Calculated properties

* TiSnTaS6, ultrathin sheet, +3.6% equibiaxial in-plane strain: DFT (r2SCAN) (remark: doubtful) work function 6.00 eV
* MoVS4, sheet, +1.6% uniaxial strain in its plane, at right angles to a shortest lattice vector: PW91 work function 5.94 eV
* TaSnSe4, ultrathin sheet, uniaxial strain of +3% parallel to the shortest primitive vector: DFT-PBE work function 5.26 eV
* PbTiSe3, ultrathin sheet: rev-vdW-DF2 (remark: doubtful) work function 5.86 eV
* NbSeTe, sheet: DFT (r2SCAN) (remark: doubtful) work function 5.45 eV
* Mn2P2S3Te3, ultrathin sheet, +2% equibiaxial in-plane strain: DFT-PBEsol (remark: doubtful) work function 4.93 eV
* ZrSnSe4, ultrathin sheet: DFT (r2SCAN) work function 6.02 eV
* TiSe2, ultrathin sheet: DFT-PBEsol work function 5.34 eV
* HfZrSn2Se8, ultrathin sheet, uniaxial strain of -2.4% in the sheet plane, transverse to the shortest primitive vector: DFT-PBEsol work function 5.74 eV
* BiGaSe2Te, ultrathin sheet, fixed BiSbSe2Te cell: revTPSS work function 5.78 eV
* GeIn2Te4, ultrathin sheet, -1.5% equibiaxial in-plane strain: WC work function 4.95 eV
* SbI2, sheet: DFT-PBE work function 4.92 eV
* W2Mo2STe7, ultrathin sheet, +2.25% equibiaxial in-plane strain: PBE+D3(BJ) (remark: doubtful) work function 4.50 eV
* TaSe2, ultrathin sheet, uniaxial strain of +3% parallel to the shortest primitive vector: DFT-PBEsol work function 5.46 eV
* HfSTe, ultrathin sheet, -0.5% equibiaxial in-plane strain: DFT-PBEsol (remark: doubtful) work function 4.82 eV
* Ge, ultrathin sheet: PBE+D3(BJ) work function 4.92 eV